formula	space group	method	result
ilmenite-type VCuO<sub>3</sub>	R-3, #148	GW (G₀W₀@r2SCAN)	theoretical band gap 0.77 eV
ZnHgRbF<sub>6</sub>	C2/m, #12	r²SCAN	quadrupole coupling size (Hg) 80.8 MHz; highest NQR line (Hg) 45.9 MHz